DFT results

AsS₂ in C2/m, #12
functional: r2SCAN+rVV10
computed Kane energy parameter of the lowest vertical band-to-band transition: 1.41 eV
computed optical absorption edge minus bandgap: 0.31 eV

Ga2TeSe2 in I41md
functional: r2SCAN meta-GGA
computed Kane energy parameter of the lowest vertical band-to-band transition: 0.15 eV

zinc-blende CdSe in F-43m, gap: G0W0, wavelength: 589, thickness: 50
functional: r2SCAN meta-GGA
computed Kane energy parameter of the lowest vertical band-to-band transition: 10.20 eV

BaZnGaF₇ in P2₁/c, #14, gap: HSE06, wavelength: 589, thickness: 500
functional: r2SCAN meta-GGA
computed Kane energy parameter of the lowest vertical band-to-band transition: 0.00 eV

Sr₂Cu₂ZrS₅ in C2/m, #12
functional: r2SCAN meta-GGA
computed Kane energy parameter of the lowest vertical band-to-band transition: 0.02 eV

Sb3AsTe6 in P21/m
functional: r2SCAN+D4
computed Kane energy parameter of the lowest vertical band-to-band transition: 0.51 eV

Rb₂LiNbSe₄ in Fddd, #70
functional: r2SCAN+rVV10
computed Kane energy parameter of the lowest vertical band-to-band transition: 0.11 eV

Na₃LiGa₄Si₈O₂₄ in P2, #3
functional: r2SCAN meta-GGA
computed Kane energy parameter of the lowest vertical band-to-band transition: 1.53 eV

YAgW₂O₈ in C2/m, #12
functional: r2SCAN meta-GGA
computed Kane energy parameter of the lowest vertical band-to-band transition: 0.02 eV

cubic KTaO₃
functional: r2SCAN meta-GGA
computed Kane energy parameter of the lowest vertical band-to-band transition: 1.79 eV

NaSi2N3 in Cmc21
functional: r2SCAN meta-GGA
computed Kane energy parameter of the lowest vertical band-to-band transition: 0.09 eV

defect chalcopyrite ZnGa₂S₄
functional: r2SCAN meta-GGA
computed Kane energy parameter of the lowest vertical band-to-band transition: 10.37 eV

Sb₅O₇I in Pnn2, #34
functional: r2SCAN meta-GGA
computed Kane energy parameter of the lowest vertical band-to-band transition: 0.27 eV

Ca2CdP2 in Cmc21
functional: r2SCAN meta-GGA
computed Kane energy parameter of the lowest vertical band-to-band transition: 0.44 eV

SrCu₂O₂ in I4₁/amd, #141
functional: r2SCAN+rVV10
computed Kane energy parameter of the lowest vertical band-to-band transition: 3.66 eV

willemite-type Zn₂GeO₄, gap: own, wavelength: 589, thickness: 500
functional: r2SCAN meta-GGA
computed Kane energy parameter of the lowest vertical band-to-band transition: 0.00 eV

Sr₂CuGaO₃S in P4/nmm, #129
functional: r2SCAN meta-GGA
computed Kane energy parameter of the lowest vertical band-to-band transition: 0.49 eV

Cu3ZnV4O14 in P1, gap: HSE06, wavelength: 589, thickness: 500
functional: r2SCAN+U
computed Kane energy parameter of the lowest vertical band-to-band transition: 0.01 eV

pseudowollastonite-type SrGeO₃ in C2/c, #15
functional: r2SCAN meta-GGA
computed Kane energy parameter of the lowest vertical band-to-band transition: 0.01 eV

YAlN₂ in Pna2₁, #33
functional: r2SCAN meta-GGA
computed Kane energy parameter of the lowest vertical band-to-band transition: 0.01 eV

Y₄O₄S₃ in Cm, #8
functional: r2SCAN meta-GGA
computed Kane energy parameter of the lowest vertical band-to-band transition: 6.34 eV

wollastonite-type CaGeO₃, gap: HSE06, wavelength: 589, thickness: 500
functional: r2SCAN meta-GGA
computed Kane energy parameter of the lowest vertical band-to-band transition: 0.55 eV

Ag₂SiS₃ in P2₁/c, #14
functional: r2SCAN+rVV10
computed Kane energy parameter of the lowest vertical band-to-band transition: 0.00 eV

ZnCo3Fe8O16 in P-4m2
functional: r2SCAN+U
computed Kane energy parameter of the lowest vertical band-to-band transition: 0.12 eV
computed optical absorption edge minus bandgap: 1.27 eV
birefringence at a wavelength of 589 nm: 0.001
refractive index n (λ = 589 nm): 2.53